First-principles data

formula; space group; case; method; remark; result; measured
intermetallic CsKZnSn; P2_1/m; neutral Sn vacancy, supercell size: 32 atoms; r2SCAN+D3(BJ); -; "computed largest eigenvalue gap in the neighborhood of the Fermi level 0.251 eV; computed HOMO-LUMO energy gap ΔE_HL 0.108 eV"; -
Nb5W4Al; P4/mmm; neutral W vacancy (14-fold site), 40-atom cell; optPBE-vdW; -; DOS near E_F (about ±0.4 eV) 0.723 states/eV per atom; -
intermetallic Zr5Ir3; P6_3/mcm; Ru on the Ir site, substitution level 1/12; GGA-PBEsol; -; DOS near E_F (about ±0.4 eV) 0.841 states/eV per atom; -
Zn3Cd5S8; Pm; -; SevenNet-l3i5 (machine-learned potential); -; atomic volume 23.8 Å³/atom; -
Cu3Si; Pm-3m; (111) surface, 4.2 Å film; PET-MAD-S 1.6 (machine-learned potential); -; surface formation energy 1.21 J m⁻²; -
Ca4LaY3Te7S; C2/m; middle one of the dopant pairs; rev-vdW-DF2; -; DOS near E_F (about ±0.4 eV) 0.433 states/eV per atom; -
molybdenum tin telluride (Mo2Sn3Te10); C2/m; -; MVS; -; DOS near E_F (about ±0.4 eV) 0.523 states/eV per atom; -
Rb2TiCl4Br2; I4/mmm; S on the Cl site, substitution level 1/16; r²SCAN; -; "computed largest eigenvalue gap in the neighborhood of the Fermi level 1.135 eV; computed HOMO-LUMO energy gap ΔE_HL 1.135 eV"; -
ordered W0.25Mo0.75S0.5Te1.5; Pm; Bi on the Mo site (site 3 of 3), substitution level 1/6; r2SCAN+SOC; doubtful: it includes the strain energy of another functional's geometry; substitution energy E_sub 2.60 eV; -
intermetallic Y4ScAu5; P4/mmm; -; HSE06; -; DOS near E_F (about ±0.2 eV) 0.476 states/eV per atom; -
cobalt gallium germanide (Co2GaGe); Fm-3m; (110) face, 6.1 Å thin film; HSE06; doubtful; WF 4.32 eV; -
intermetallic FeNi5 (010) surface; Cmmm; 20.8 Å thin film; HSE06; -; computed band-gap energy 0.00 eV; -
calcium zinc phosphide (CaZnP); C2/m; (001) face, 18.8 Å thin film; HSE06; -; electron affinity (EA) 1.78 eV; -
intermetallic HfAgZn; -; (11-20) slab, ca. 9 Å thick, outermost silver exchanged for magnesium; HSE06; -; WF 4.40 eV; -
intermetallic FeRhPd (100) surface; P4/nmm; 5.4 Å thin film; r²SCAN; doubtful: the cells may differ in a second way, such as a distortion that only some of them made, so their differences needn't come from the stated change; WF 4.39 eV; -
Ti2CSb; P6_3/mmc; -; PET-MAD-S 1.6 (machine-learned potential); -; min. optical phonon freq. at Γ (imag. as negative) 69.27 1/cm; -
Ni3Cu; Cmmm; neutral Ni vacancy (next to 4 Cu and 8 Ni), 32-atom cell, Ni-rich; r²SCAN; doubtful; formation energy 1.38 eV; -
SbTe; P-3m1; Sn on the Sb site (site 1 of 3), substitution level 1/24; LDA; doubtful: it includes the strain energy of another functional's geometry; substitution energy E_sub -0.52 eV; -
cadmium diarsenide; I4_122; Sc on the Cd site, substitution level 1/8; GGA-PBEsol; -; "computed largest eigenvalue gap in the neighborhood of the Fermi level 0.282 eV; computed HOMO-LUMO energy gap ΔE_HL 0.000 eV"; undoped CdAs2 (tetragonal, I4122): band gap 1.0 eV
Au8Zn2Sn; C2/m; (100) surface, 7.1 Å film; r²SCAN; -; surface formation energy 0.91 J m⁻²; -
ordered Mg0.5Zn0.5Se0.75Te0.25 (010) surface; Cm; 10.4 Å thin film; MS1; -; electron affinity (EA) 3.27 eV; -
Ge2Si; C2; (100) surface, 8.3 Å film, hydrogen-capped; GGA-PBEsol; -; VBM depth below vacuum 5.02 eV; -
InGa3TeSe3; P3m1; Sb substituting for Se (site 2 of 3), 1 in 12; BEEF-vdW; doubtful: the moment doesn't fit the electron count, so bands are partly filled on this k-mesh; "computed largest eigenvalue gap in the neighborhood of the Fermi level 0.228 eV; computed HOMO-LUMO energy gap ΔE_HL 0.000 eV"; -
intermetallic CeNi2Al3; P6/mmm; -; WC; -; DOS near E_F (about ±0.4 eV) 1.456 states/eV per atom; -
zinc monoselenide (11-20) surface; R3m; 4.0 Å thin film; HSE06; -; computed band-gap energy 3.57 eV; bulk ZnSe (cubic, F-43m): band gap 2.6 eV
intermetallic TaMo6 (100) surface; I4/mmm; 4.7 Å thin film; GGA-PBEsol; -; WF 3.88 eV; -
A-gadolinium sesquioxide; -; -; HSE06; -; "total magnetization of the cell 84 μ_B; largest local spin magnetic moment μ_spin 6.916 μ_B"; -
LaIrIn2; Cmcm; -; r2SCAN-L; -; DOS near E_F (about ±0.2 eV) 0.519 states/eV per atom; -
yttrium manganese boride (YMn2B2); I4/mmm; (100) face, 5.1 Å thin film; r²SCAN; doubtful; net magnetic moment μ 0.70 μB/atom; -
samarium thallium selenide (SmTlSe2); R-3m; -; r²SCAN; -; net magnetic moment μ 1.28 μB/atom; -
ordered In0.5GaAl0.5O3 (110) surface; C2/c; 13.0 Å thin film; PBEsol+D3; doubtful: it includes the strain energy of another functional's geometry; surface formation energy 1.27 J m⁻²; -
intermetallic Sc3RuAg2; P4/mmm; -; r²SCAN; -; DOS near E_F (about ±0.4 eV) 0.642 states/eV per atom; -